First-principles data

DFT (r2SCAN) run on amorphous ternary oxide containing indium and zinc in a mole ratio of 2 to 1, O atom (neighbours Zn at 1.96 Å (which has 4 O), Zn at 2.01 Å (4 O), Zn at 2.09 Å (3 O), In at 2.11 Å (5 O); 2.73 Å from the defect) at an O vacancy holding one H (charge -1; as H on metal; the missing O was bonded to 2 In and 2 Zn; nearest metals Zn at 1.8 Å, In at 1.8 Å, Zn at 2.3 Å, In at 2.3 Å and Zn at 3.3 Å) (remark: not checked against measurements; a learned potential made the glass; the structure isn't a minimum in HSE06; it may ionize in a larger cell; metals trap two of the electrons, and in HSE06 such forms are almost never as stable as charge +1; without the cell's charged background, about 0.2 eV higher per unit of positive charge; with the core hole its sign may differ) finished: ΔE_B(O 1s, initial state) with respect to the pristine-film O average = 0.10 eV, initial-state oxygen 1s core-electron binding energy minus that of the same atom without the defect = 0.34 eV
DFT (r2SCAN) run on amorphous ternary oxide containing gallium and zinc in a mole ratio of 2 to 1, O atom (bonded to 1 Ga and 2 Zn; 2.99 Å from the defect) at an O vacancy holding one H (charge +1; as H on metal; the missing O was bonded to 2 Ga and 1 Zn; nearest metals Ga at 1.7 Å, Zn at 1.8 Å, Ga at 3.0 Å, Zn at 3.3 Å and Ga at 3.5 Å) (remark: not checked against measurements; a learned potential made the glass; without the cell's charged background, about 0.2 eV higher per unit of positive charge; with the core hole its sign may differ) finished: ΔE_B(O 1s, initial state) with respect to the pristine-film O average = -0.36 eV, initial-state oxygen 1s core-electron binding energy minus that of the same atom without the defect = 0.03 eV
DFT (r2SCAN) run on In-Ga-Zn oxide (amorphous, 3:1:1 metal atomic ratio), O atom (bonded to 2 In and 1 Zn; 3.47 Å from the defect) at an O vacancy with one H 3.6 Å away (charge -1; as H on metal; the missing O was bonded to 2 In and 1 Zn; the metals nearest to the vacant site are In at 1.6 Å, In at 2.1 Å, In at 2.2 Å, Zn at 2.6 Å and Zn at 3.1 Å) (remark: not checked against measurements; a learned potential made the glass; it may ionize in a larger cell; metals trap two of the electrons, and in HSE06 such forms are almost never as stable as charge +1; without the cell's charged background, about 0.2 eV higher per unit of positive charge; with the core hole its sign may differ) finished: ΔE_B(O 1s, initial state) with respect to the pristine-film O average = -0.27 eV, initial-state oxygen 1s core-electron binding energy minus that of the same atom without the defect = 0.17 eV
DFT (r2SCAN) run on amorphous ternary oxide containing gallium and zinc in a mole ratio of 1 to 2, O atom (bonded to 2 Ga and 2 Zn; 2.69 Å from the defect) at an O vacancy (charge +2; the missing O was bonded to 1 Ga and 3 Zn; nearest metals Zn at 2.1 Å, Ga at 2.3 Å, Zn at 2.5 Å, Zn at 2.7 Å and Zn at 2.9 Å) (remark: not checked against measurements; a learned potential made the glass; includes a lasting rearrangement of the glass; without the cell's charged background, about 0.2 eV higher per unit of positive charge; with the core hole its sign may differ) finished: ΔE_B(O 1s, initial state) with respect to the pristine-film O average = 1.16 eV, initial-state oxygen 1s core-electron binding energy minus that of the same atom without the defect = 0.34 eV
DFT (r2SCAN) run on In-Ga-Zn oxide (amorphous, 3:2:1 metal atomic ratio), O atom (bonded to 2 In and 1 Zn; 3.57 Å from the defect) at an O vacancy holding one H (charge -1; as H on metal; the missing O was bonded to 1 In, 2 Ga and 1 Zn; nearest metals Ga at 1.8 Å, Ga at 2.2 Å, In at 2.5 Å, Ga at 3.0 Å and Zn at 3.2 Å) (remark: not checked against measurements; a learned potential made the glass; it may ionize in a larger cell; metals trap two of the electrons, and in HSE06 such forms are almost never as stable as charge +1; includes a lasting rearrangement of the glass; without the cell's charged background, about 0.2 eV higher per unit of positive charge; with the core hole its sign may differ) finished: ΔE_B(O 1s, initial state) with respect to the pristine-film O average = -0.12 eV, initial-state oxygen 1s core-electron binding energy minus that of the same atom without the defect = 0.09 eV
DFT (r2SCAN) run on amorphous ternary oxide containing gallium and zinc in a mole ratio of 5 to 1, O atom (bonded to 3 Ga; to 2 Ga and 1 Zn without the defect; 2.67 Å from the defect) at interstitial H (charge -1; as H on metal; nearest metals Ga at 1.5 Å, Zn at 2.2 Å, Ga at 2.7 Å, Ga at 3.0 Å and Ga at 3.3 Å) (remark: not checked against measurements; a learned potential made the glass; usually not the lowest form at this charge; includes a lasting rearrangement of the glass; without the cell's charged background, about 0.2 eV higher per unit of positive charge; with the core hole its sign may differ) finished: ΔE_B(O 1s, initial state) with respect to the pristine-film O average = -0.68 eV, initial-state oxygen 1s core-electron binding energy minus that of the same atom without the defect = -0.29 eV
DFT (r2SCAN) run on In-Ga-Zn oxide (amorphous, 1:4:1 metal atomic ratio), O atom (bonded to 3 Ga; 2.67 Å from the defect) at an O vacancy (charge 0; the missing O was bonded to 3 Ga; nearest metals Ga at 1.5 Å, Ga at 1.6 Å, Ga at 2.6 Å, Ga at 3.5 Å and Zn at 3.5 Å) (remark: not checked against measurements; a learned potential made the glass; with the core hole its sign may differ) finished: ΔE_B(O 1s, initial state) with respect to the pristine-film O average = -0.05 eV, initial-state oxygen 1s core-electron binding energy minus that of the same atom without the defect = -0.04 eV
DFT (r2SCAN) run on amorphous ternary oxide containing indium and gallium in a mole ratio of 2 to 1, O atom (neighbours Ga at 1.99 Å (which has 6 O), In at 2.22 Å (4 O), In at 2.23 Å (6 O), In at 2.36 Å (4 O); 2.64 Å from the defect) at interstitial H (charge -1; as H on metal; nearest metals In at 1.8 Å, In at 2.0 Å, Ga at 2.4 Å, Ga at 3.3 Å and Ga at 3.6 Å) (remark: not checked against measurements; a learned potential made the glass; usually not the lowest form at this charge; without the cell's charged background, about 0.2 eV higher per unit of positive charge; with the core hole its sign may differ) finished: ΔE_B(O 1s, initial state) with respect to the pristine-film O average = -0.69 eV, initial-state oxygen 1s core-electron binding energy minus that of the same atom without the defect = -0.84 eV
DFT (r2SCAN) run on In-Ga-Zn oxide (amorphous, 2:3:1 metal atomic ratio), O atom (bonded to 3 In and 1 Zn; 3.96 Å from the defect) at an O vacancy (charge +2; the missing O was bonded to 3 In and 1 Ga; nearest metals In at 2.4 Å, In at 2.4 Å, In at 2.5 Å, Ga at 2.6 Å and Ga at 2.6 Å) (remark: not checked against measurements; a learned potential made the glass; includes a lasting rearrangement of the glass; without the cell's charged background, about 0.2 eV higher per unit of positive charge; with the core hole its sign may differ) finished: ΔE_B(O 1s, initial state) with respect to the pristine-film O average = 0.78 eV, initial-state oxygen 1s core-electron binding energy minus that of the same atom without the defect = 0.45 eV
DFT (r2SCAN) run on amorphous InGaZnO4 generated with a cooling rate of 3 K/ps, O atom (bonded to 1 In, 1 Ga and 2 Zn; 3.68 Å from the defect) at an O vacancy holding one H (charge -1; as H on metal; the missing O was bonded to 1 In, 1 Ga and 2 Zn; nearest metals Zn at 1.3 Å, Ga at 1.9 Å, Zn at 1.9 Å, In at 2.6 Å and Ga at 3.2 Å) (remark: not checked against measurements; a learned potential made the glass; it may ionize in a larger cell; metals trap two of the electrons, and in HSE06 such forms are almost never as stable as charge +1; without the cell's charged background, about 0.2 eV higher per unit of positive charge; with the core hole its sign may differ) finished: ΔE_B(O 1s, initial state) with respect to the pristine-film O average = 0.19 eV, initial-state oxygen 1s core-electron binding energy minus that of the same atom without the defect = -0.20 eV
DFT (r2SCAN) run on In-Ga-Zn oxide (amorphous, 2:1:3 metal atomic ratio), O atom (bonded to 1 In and 3 Zn; 3.50 Å from the defect) at an O vacancy holding one H (charge -1; as H on metal; the missing O was bonded to 1 In, 1 Ga and 1 Zn; nearest metals Zn at 1.7 Å, Ga at 1.7 Å, In at 2.3 Å, In at 2.8 Å and Zn at 3.2 Å) (remark: not checked against measurements; a learned potential made the glass; it may ionize in a larger cell; metals trap two of the electrons, and in HSE06 such forms are almost never as stable as charge +1; without the cell's charged background, about 0.2 eV higher per unit of positive charge; with the core hole its sign may differ) finished: ΔE_B(O 1s, initial state) with respect to the pristine-film O average = 0.14 eV, initial-state oxygen 1s core-electron binding energy minus that of the same atom without the defect = -0.03 eV
DFT (r2SCAN) run on a-Ga2O3, O atom (of a hydroxyl; neighbours Ga at 1.96 Å (which has 5 O), Ga at 1.97 Å (6 O), Ga at 2.33 Å (5 O); H at 0.966 Å; 0.97 Å from the defect) at interstitial H (charge -1; as a hydroxyl; nearest metals Ga at 2.5 Å, Ga at 2.6 Å, Ga at 2.9 Å, Ga at 3.2 Å and Ga at 3.2 Å) (remark: not checked against measurements; a learned potential made the glass; it may ionize in a larger cell; metals trap two of the electrons; without the cell's charged background, about 0.2 eV higher per unit of positive charge; with the core hole its sign may differ) finished: ΔE_B(O 1s, initial state) with respect to the pristine-film O average = 0.43 eV, initial-state oxygen 1s core-electron binding energy minus that of the same atom without the defect = 0.72 eV
DFT (r2SCAN) run on amorphous ternary oxide containing indium and gallium in a mole ratio of 1 to 2, O atom (bonded to 3 Ga; 3.06 Å from the defect) at interstitial H (charge -1; as a hydroxyl; nearest metals Ga at 2.5 Å, In at 2.7 Å, Ga at 2.8 Å, Ga at 3.0 Å and In at 3.1 Å) (remark: not checked against measurements; a learned potential made the glass; metals trap two of the electrons, and in HSE06 such forms are almost never as stable as charge +1; without the cell's charged background, about 0.2 eV higher per unit of positive charge; with the core hole its sign may differ) finished: ΔE_B(O 1s, initial state) with respect to the pristine-film O average = -0.24 eV, initial-state oxygen 1s core-electron binding energy minus that of the same atom without the defect = -0.16 eV
DFT (r2SCAN) run on a-In2O3, O atom (bonded to 4 In; 2.58 Å from the defect) at interstitial H (charge -1; as H on metal; nearest metals In at 1.8 Å, In at 2.0 Å, In at 2.9 Å, In at 3.1 Å and In at 3.1 Å) (remark: not checked against measurements; a learned potential made the glass; usually not the lowest form at this charge; includes a lasting rearrangement of the glass; without the cell's charged background, about 0.2 eV higher per unit of positive charge; with the core hole its sign may differ) finished: ΔE_B(O 1s, initial state) with respect to the pristine-film O average = -0.07 eV, initial-state oxygen 1s core-electron binding energy minus that of the same atom without the defect = -0.24 eV
DFT (r2SCAN) run on amorphous ternary oxide containing indium and gallium in a mole ratio of 1 to 5, O atom (bonded to 3 Ga; 3.78 Å from the defect) at interstitial H (charge +1; as a hydroxyl; nearest metals Ga at 2.4 Å, Ga at 2.5 Å, Ga at 2.6 Å, Ga at 3.0 Å and Ga at 3.4 Å) (remark: not checked against measurements; a learned potential made the glass; without the cell's charged background, about 0.2 eV higher per unit of positive charge; with the core hole its sign may differ) finished: ΔE_B(O 1s, initial state) with respect to the pristine-film O average = 0.48 eV, initial-state oxygen 1s core-electron binding energy minus that of the same atom without the defect = 0.15 eV
DFT (r2SCAN) run on amorphous ternary oxide containing indium and zinc in a mole ratio of 5 to 1, O atom (of a hydroxyl; neighbours In at 2.22 Å (which has 6 O), In at 2.29 Å (5 O), In at 2.40 Å (6 O); H at 0.972 Å; 0.97 Å from the defect) at interstitial H (charge -1; as a hydroxyl; nearest metals Zn at 2.6 Å, In at 2.6 Å, In at 2.7 Å, In at 2.8 Å and In at 2.8 Å) (remark: not checked against measurements; a learned potential made the glass; it may ionize in a larger cell; metals trap two of the electrons, and in HSE06 such forms are almost never as stable as charge +1; includes a lasting rearrangement of the glass; without the cell's charged background, about 0.2 eV higher per unit of positive charge; with the core hole its sign may differ) finished: ΔE_B(O 1s, initial state) with respect to the pristine-film O average = 0.81 eV, initial-state oxygen 1s core-electron binding energy minus that of the same atom without the defect = 0.80 eV
DFT (r2SCAN) run on amorphous ternary oxide containing gallium and zinc in a mole ratio of 1 to 5, O atom (bonded to 1 Ga and 3 Zn; 3.34 Å from the defect) at interstitial H (charge -1; as a hydroxyl; nearest metals Zn at 2.5 Å, Zn at 2.5 Å, Zn at 2.8 Å, Zn at 2.9 Å and Ga at 3.0 Å) (remark: not checked against measurements; a learned potential made the glass; metals trap two of the electrons, and in HSE06 such forms are almost never as stable as charge +1; includes a lasting rearrangement of the glass; without the cell's charged background, about 0.2 eV higher per unit of positive charge; with the core hole its sign may differ) finished: ΔE_B(O 1s, initial state) with respect to the pristine-film O average = -0.18 eV, initial-state oxygen 1s core-electron binding energy minus that of the same atom without the defect = -0.09 eV
DFT (r2SCAN) run on amorphous ternary oxide containing gallium and zinc in a mole ratio of 1 to 1, O atom (bonded to 2 Ga and 1 Zn; 2.71 Å from the defect) at an O vacancy holding one H (charge -1; as H on metal; the missing O was bonded to 2 Ga and 1 Zn; nearest metals Ga at 1.2 Å, Ga at 1.7 Å, Zn at 2.7 Å, Ga at 3.5 Å and Zn at 3.6 Å) (remark: not checked against measurements; a learned potential made the glass; metals trap two of the electrons; without the cell's charged background, about 0.2 eV higher per unit of positive charge; with the core hole its sign may differ) finished: ΔE_B(O 1s, initial state) with respect to the pristine-film O average = -0.16 eV, initial-state oxygen 1s core-electron binding energy minus that of the same atom without the defect = -0.26 eV
DFT (r2SCAN) run on amorphous ternary oxide containing indium and zinc in a mole ratio of 1 to 2, O atom (bonded to 2 In and 2 Zn; 2.15 Å from the defect) at an O vacancy (charge +2; the missing O was bonded to 1 In and 3 Zn; nearest metals Zn at 2.0 Å, Zn at 2.1 Å, Zn at 2.5 Å, In at 2.8 Å and In at 2.9 Å) (remark: not checked against measurements; a learned potential made the glass; includes a lasting rearrangement of the glass; without the cell's charged background, about 0.2 eV higher per unit of positive charge; with the core hole its sign may differ) finished: ΔE_B(O 1s, initial state) with respect to the pristine-film O average = 0.78 eV, initial-state oxygen 1s core-electron binding energy minus that of the same atom without the defect = 0.51 eV
DFT (r2SCAN) run on amorphous In-Ga-Zn oxide (In:Ga:Zn = 1:3:6), O atom (bonded to 1 Ga and 2 Zn; 3.59 Å from the defect) at an O vacancy holding one H (charge -1; as H on metal; the missing O was bonded to 1 Ga and 3 Zn; nearest metals Ga at 1.8 Å, Zn at 2.0 Å, Zn at 2.0 Å, Zn at 2.6 Å and In at 3.3 Å) (remark: not checked against measurements; a learned potential made the glass; it may ionize in a larger cell; metals trap two of the electrons, and in HSE06 such forms are almost never as stable as charge +1; without the cell's charged background, about 0.2 eV higher per unit of positive charge; with the core hole its sign may differ) finished: ΔE_B(O 1s, initial state) with respect to the pristine-film O average = -0.15 eV, initial-state oxygen 1s core-electron binding energy minus that of the same atom without the defect = -0.01 eV
DFT (r2SCAN) run on amorphous ternary oxide containing indium and gallium in a mole ratio of 1 to 1, O atom (bonded to 3 In and 1 Ga; 3.22 Å from the defect) at an O vacancy (charge +2; the missing O was bonded to 3 In and 1 Ga; nearest metals In at 2.1 Å, Ga at 2.2 Å, In at 2.3 Å, In at 2.6 Å and Ga at 3.4 Å) (remark: not checked against measurements; a learned potential made the glass; without the cell's charged background, about 0.2 eV higher per unit of positive charge; with the core hole its sign may differ) finished: ΔE_B(O 1s, initial state) with respect to the pristine-film O average = 0.04 eV, initial-state oxygen 1s core-electron binding energy minus that of the same atom without the defect = 0.25 eV